Simulation summary

At the HSE level, oxygen vacancy near the a-HfO2/a-Al2O3 interface (4.1 Å into the amorphous HfO2 from interface 1, site bonded to 3 Hf, E_F at the VBM of amorphous HfO2, vs. O2 molecules) (remark: one site in one model; not converged with the cell's size; a lower structure may be missing; not checked against measurements) shows a formation energy of the defect with charge q = +2 of -0.03 eV.
According to HSE06 + transition-state theory with a kT/h prefactor, a regular Si-O bond near the interface of SiO2 on 4H-SiC(11-20) (0.2 Å into the 4H-SiC from interface 1, total charge 0, reaction: Si-O + H2 → Si-H + H-O) (remark: one path at one site in one model; not checked against measurements) has a decadic logarithm of the forward rate constant in 1/s, corrected for zero-point energy, at 125 °C of -29.3, a decadic logarithm of the forward rate constant in 1/s, corrected for zero-point energy, at 400 °C of -11.8, a decadic logarithm of the ZPVE-corrected rate constant of the reverse reaction in s⁻¹ at 125 °C of -5.6 and a decadic logarithm of the ZPVE-corrected rate constant of the reverse reaction in s⁻¹ at 400 °C of 2.2.
According to HSE06 (partly with r²SCAN force constants) + T-matrix and Boltzmann transport, interstitial Cu in zinc-blende InP (F-43m) (charge +1, no free-carrier scattering, 1e20 defects/cm³) (remark: the same calculation in r2SCAN missed its lab check on dopants that give free carriers; the defect's scattering is probably a little low; rough, as it relaxed to another structure than r2SCAN's; that move may be an artifact of one k-point) has a phonon thermal conductivity at room temperature including only the defect's force-constant perturbation and not its mass of 43.0 W/mK.
At the PBE0-D3(BJ) level, the gas-phase reaction CH3CH2NH2 → CH2NH2 + CH3 (remark: not checked against measurements) shows an enthalpy of reaction at 298 K of 333.5 kJ mol⁻¹ and a Δ_rS(298 K, 1 bar) of 166 J/(mol K).
According to PBE0-D3(BJ) on r²SCAN+rVV10 geometries, the reaction Si-N + CH3OH → Si-OCH3 + H-N of one molecule with one Si-N bond in amorphous SiOCN containing 11 atomic percent hydrogen (modeled as Si40O40N18C10H14) (one bond picked for low TS energy, r = 1.74 Å, attacked Si coordination: 1 O + 3 N, leaving N coordination: 3 Si (110°, 115° to the bond)) (remark: barely checked against measurements; the glass is a bond-switching model; probably about 0.2 eV too low, to judge by coupled cluster on molecules; the attacked bond doesn't fully break) has an energy of the transition state with respect to the separated reactants (free molecule and glass) of 0.12 eV and a ΔE‡ relative to the molecule's lowest minimum beside the bond of 0.90 eV.
At the HISS level, N_O with an additional H near the a-SiO2/a-InGaZnO4 interface, model 2 (3.5 Å into the a-InGaZnO4 from interface 2) (remark: one site in one model; includes a wider rearrangement of the stack; not checked against measurements) shows a H binding energy with E_F at midgap of a-InGaZnO4 (free-atom reference, positive = bound) of 4.14 eV.
According to rev-vdW-DF2, WCl5 adsorbed on Si-terminated tetragonal WSi2(112) precovered with 18.5 W per nm² (1.24 nm² cell) (remark: an adsorbed state may be short-lived; it may split as it lands; the layer is metastable) has a net Bader charge of the adsorbate of -1.82 e, an adsorption-induced work function shift Δφ of 0.55 eV and a highest adsorbate normal-mode frequency (harmonic approximation) of 309 1/cm.
At the r²SCAN+rVV10 level, the band of the wag of CH2 bonded to two C (mixed with the C-C stretch of CH2 bonded to two C; C-C stretch of CH bonded to two C and Ru; the lower in wavenumber of 2 such; one mode per cell) at the reacting site after the step Ru(chd)(CO)3 → Ru(chd)(CO)2* + CO (chd = 1,3-cyclohexadiene) on β-phase Si3N4 (0001) surface with areal densities of 6.0 NH2/nm² and 6.0 NH/nm² (1.5 nm² supercell) (remark: such values missed their lab check in r2SCAN+rVV10; the product may have lower forms) shows a harmonic frequency ω of 1268 1/cm.